BEEF-vdW gives Sc2Zr3N4 (P-3m1) (remark: doubtful) a DOS near EF (about ±0.2 eV) of 0.385 states/eV per atom.